Calculated properties

| compound | symmetry | case | functional | remark | result | experimental value |
|---|---|---|---|---|---|---|
| Ir2 Si3 Zr1 | I4/mmm | - | r2SCAN | - | density of states within about 0.4 eV of the Fermi level 0.420 states/eV per atom | - |
| Sc2 Se1 Te2 | R3m | -1.2% (0001) biaxial strain | rev-vdW-DF2 | doubtful: the gap is so narrow that the bands may be crossed or inverted | computed smallest direct gap 0.883 eV | - |
| Ba1 Co1 P2 Rh4 | Immm | - | HSE06 | doubtful: it includes the strain energy of another functional's geometry | formation energy -0.67 eV per atom | - |
| C3 Ga2 Nb5 | R-3m | - | r2SCAN | - | density of states within about 0.2 eV of the Fermi level 0.329 states/eV per atom | - |
| Cu2 O4 Pd1 Pt1 | P2/m | - | MACE-MPA-0 (machine-learned potential) | without LO-TO splitting | highest zone-center phonon frequency 464 cm⁻¹ | - |
| AsOFCl2 | P21/c | at 2 GPa | r2SCAN+D3(BJ) | - | computed band gap 3.66 eV | - |
| RbTlCu4Cl4I2 | Pm | - | HSE06 | doubtful: two programs disagree under PBEsol | hole mass (harmonic mean over directions) 5.041 m_e | - |
| Ag2 Cu2 O3 | I4_1/amd | at 9 gigapascals | PBEsol+DMFT | - | computed band gap 1.84 eV | Ag2 Cu2 O3 (I41/amd): optical gap 2.2 eV (direct, RF magnetron sputtered film) |